DFT results

* Pt7Au (Fm-3m, no. 225): GGA-PBEsol (remark: doubtful) density of states within about 0.2 eV of the Fermi level 1.512 states/eV per atom
* Sc2PO (R-3m): GGA-PBEsol density of states within about 0.2 eV of the Fermi level 0.353 states/eV per atom, mean Fermi velocity 5.440 10⁵ m/s, shear modulus (Hill average) 78.43 GPa, Young's modulus (Hill average) 196.5 GPa, elastic constant C11 214.7 GPa, elastic constant C12 87.99 GPa
* BaNiSn2 (R-3m, no. 166), on the lattice of BaPdSn2: GGA-PBEsol density of states within about 0.2 eV of the Fermi level 0.430 states/eV per atom, mean Fermi velocity 5.301 10⁵ m/s, Drude plasma energy (mean over directions) 3.652 eV, Drude plasma energy (in the basal plane) 4.048 eV, Drude plasma energy (along c) 2.691 eV, resistivity times mean free path, ρλ (mean over directions) 22.21 10⁻¹⁶ Ω m²
* CoNi5 (Cmmm): GGA-PBEsol density of states within about 0.2 eV of the Fermi level 1.355 states/eV per atom, spin polarisation near the Fermi level -76.69 %, shear modulus (Hill average) 115.0 GPa, Young's modulus (Hill average) 296.0 GPa, largest spin moment on one atom 1.753 μB, Poisson's ratio (Hill average) 0.287
* Mg3Pt2Ag (P4/mmm, no. 123): LDA (VWN) density of states within about 0.2 eV of the Fermi level 0.271 states/eV per atom
* NiCu (Pmma, no. 51): r²SCAN density of states within about 0.2 eV of the Fermi level 1.061 states/eV per atom, mean Fermi velocity 2.453 10⁵ m/s
* HfAuCuAl (F-43m, no. 216): r²SCAN density of states within about 0.2 eV of the Fermi level 0.299 states/eV per atom, mean Fermi velocity 7.722 10⁵ m/s, Drude plasma energy (mean over directions) 5.578 eV, resistivity times mean free path, ρλ (mean over directions) 13.25 10⁻¹⁶ Ω m²
* Sr2Ag2CoO2S2 (I4/mmm, no. 139): PBEsol+SOC density of states within about 0.2 eV of the Fermi level 0.445 states/eV per atom, largest spin moment on one atom 1.942 μB, largest orbital moment on one atom, in size 0.103 μB
* Mg6In2N (Fm-3m, no. 225): DFT-LDA (remark: doubtful) density of states within about 0.2 eV of the Fermi level 0.373 states/eV per atom
* CoNi3Pd2 (P2/m, no. 10): GGA-PBEsol density of states within about 0.2 eV of the Fermi level 1.350 states/eV per atom, spin polarisation near the Fermi level -75.00 %, shear modulus (Hill average) 81.50 GPa, Young's modulus (Hill average) 217.3 GPa, largest spin moment on one atom 1.909 μB, Poisson's ratio (Hill average) 0.333
* TiAl3 (P4/mmm, no. 123): BEEF-vdW density of states within about 0.2 eV of the Fermi level 0.782 states/eV per atom, mean Fermi velocity 3.846 10⁵ m/s
* Ti3Ir2CoAl3 (P-62m, no. 189): HSE density of states within about 0.2 eV of the Fermi level 0.348 states/eV per atom, spin polarisation near the Fermi level 14.19 %, largest spin moment on one atom 1.081 μB
* Ni2AgZn (P4/mmm, no. 123): HSE density of states within about 0.2 eV of the Fermi level 0.188 states/eV per atom, mean Fermi velocity 8.316 10⁵ m/s, shear modulus (Hill average) 54.90 GPa, Young's modulus (Hill average) 145.5 GPa, elastic constant C11 177.3 GPa, elastic constant C12 115.4 GPa
* NiAl4Pb (P4/mmm, no. 123): r²SCAN density of states within about 0.2 eV of the Fermi level 0.338 states/eV per atom
* CeIrSi3 (I4mm, no. 107), on the lattice of LuIrSi3: GGA-PBEsol density of states within about 0.2 eV of the Fermi level 1.071 states/eV per atom
* ZrAlC2 (P4/mmm): HSE density of states within about 0.2 eV of the Fermi level 0.526 states/eV per atom, mean Fermi velocity 4.764 10⁵ m/s, shear modulus (Hill average) 92.52 GPa, Young's modulus (Hill average) 238.9 GPa, elastic constant C11 357.5 GPa, elastic constant C12 155.9 GPa
* K2TiRuO6 (Amm2): r²SCAN density of states within about 0.2 eV of the Fermi level 0.235 states/eV per atom
* Sc3AlC (P6_3/mmc, no. 194), on the lattice of Sc3AlO: HSE density of states within about 0.2 eV of the Fermi level 0.176 states/eV per atom
* Co4Ti3Fe (Im-3m, no. 229), on the lattice of Co4Mn3Fe: DFT-LDA density of states within about 0.2 eV of the Fermi level 1.277 states/eV per atom, spin polarisation near the Fermi level -57.43 %, largest spin moment on one atom 2.004 μB
* MgNiCuZn (F-43m, no. 216), at 2.5 GPa: WC density of states within about 0.2 eV of the Fermi level 0.405 states/eV per atom, mean Fermi velocity 8.026 10⁵ m/s
* CaCuAgSi2 (I-4m2): r²SCAN density of states within about 0.2 eV of the Fermi level 0.272 states/eV per atom, Drude plasma energy (mean over directions) 5.556 eV, Drude plasma energy (in the basal plane) 5.247 eV, Drude plasma energy (along c) 6.128 eV, resistivity times mean free path, ρλ (mean over directions) 14.53 10⁻¹⁶ Ω m², resistivity times mean free path, ρλ (in the basal plane) 16.36 10⁻¹⁶ Ω m²
* HfPd6Zn (P4/mmm), +0.75% biaxial strain in the (001) plane: r²SCAN+D3(BJ)-ATM density of states within about 0.2 eV of the Fermi level 0.727 states/eV per atom, energy relative to the unstrained cell 0.618 meV/atom, mean in-plane stress, positive in tension 0.968 GPa
* HfZrSn (P4/nmm): AM05 density of states within about 0.2 eV of the Fermi level 0.748 states/eV per atom
* IrAg2CuAl4 (P3m1, no. 156), +1.6% uniaxial strain along [11-20]: HSE density of states within about 0.2 eV of the Fermi level 0.197 states/eV per atom, energy relative to the unstrained cell 1.936 meV/atom, uniaxial stress, positive in tension 2.199 GPa